hexagonal close-packed nickel / WC / total magnetic moment per atom 0.61 Bohr magnetons per atom; vs expt.: Ni (fcc, Fm-3m): saturation moment per atom 0.61 μB (298 K)
iron(III) sulfide (R-3c), +3% uniaxial strain parallel to [0001] / DFT-r2SCAN / cell volume per atom 14.0 Å³ per atom
KNaH2 (P4/mmm), +4.5% shear strain between [110] and [001] / RPBE+D3 / E_strained − E_unstrained 1.679 meV/atom / shear component of the stress tensor 0.615 GPa
Zr3Ti2Si3 (P63/mcm) / DFT-PBEsol / average DOS within approximately ±0.4 eV of the Fermi level 0.587 states/eV per atom
Na2Ga (I4/mcm) / MACE-MPA-0 (machine-learned potential) (remark: without LO-TO splitting) / highest phonon wavenumber at q = 0 (without LO–TO splitting) 157 cm⁻¹
Zn4SeTe3 (Pm) / Stillinger-Weber (force field) / cell volume per atom 26.9 Å³ per atom
HfNiSi2 (Pmn21), ε_biax = +1.5% in the (001) plane / DFT-PBEsol / longest Ni–X distance (X = first-shell neighbor) 2.568 Å / lattice strain Δd/d_0 of the (001) planes -1.148 %
Hf2ZrTiN4 (Cmmm) / PET-OMAD-S (machine-learned potential) / Voigt–Reuss–Hill shear modulus 144.4 GPa / Young's modulus (Voigt–Reuss–Hill average) 362.4 GPa / Poisson's ratio (Voigt–Reuss–Hill average) 0.255 / longitudinal sound velocity v_l (polycrystalline) 6.482 km s⁻¹ / transverse wave speed c_T in a polycrystalline solid 3.720 km s⁻¹ / Debye temperature (elastic) 553.5 K
Co2AgAu (P-6m2), +2.25% uniaxial strain along [1-100], other dimensions held / DFT-PBEsol / total magnetic moment per atom 0.92 Bohr magnetons per atom
niobium / DFT-PBEsol / average DOS within approximately ±0.2 eV of the Fermi level 1.503 states/eV per atom / mean Fermi speed 5.656 10⁵ m/s
Pb2TiZrO6 (Amm2) / DFT-PBEsol (remark: doubtful) / conduction-band effective mass 0.46 m_0
AlBNP (R3m) / LAK (remark: doubtful: it includes the strain energy of another functional's geometry) / E_form -0.37 eV atom⁻¹